VNbO5 (010) (space group Cm), 9.3 Å thin film; DFT (PBEsol); surface energy 0.67 J/m2
Ga2InPSb2 (010) (space group Imm2), 8.6 Å thin film; PBE+D3; ionization energy 4.30 eV